Calculated properties

| compound | case | functional | remark | result |
|---|---|---|---|---|
| amorphous HfO2 surface with an OH density of 6.7 nm⁻² | reaction O-H* + SiMe2(nOct)(NMe2) → O-SiMe2(nOct)* + HNMe2 (SiMe2(nOct)(NMe2) = (dimethylamino)dimethyl(octyl)silane), slab cell with a surface area of 2.39 nm² | ωB97M-V//r2SCAN+rVV10 | not checked against measurements; one patch of a glass that a learned potential made | ΔE, separated reactants → adsorbed products -2.00 eV; ΔE_rxn (separated reactants → separated products) -1.27 eV; desorption energy of the gaseous by-product 0.72 eV |
| methylated amorphous SiO2 (a model of SiOCH), with 2.8 Si-CH3 and 1.4 OH per nm², carrying the product of O-H* + Ru(EtCp)(NC4H4) → O-Ru(EtCp)* + pyrrole | reaction Ru(EtCp)* + H2 → RuH* + EtCpH, slab cell with a surface area of 1.45 nm² | ωB97M-V//r2SCAN+rVV10 | not checked against measurements; one patch of a glass that a learned potential made; the reference surface relaxed to a lower form; the slab may have a lower form | ΔE_rxn (separated reactants → separated products) 2.99 eV; overall reaction energy, separated reactants to separated products (annealed surface) 2.86 eV |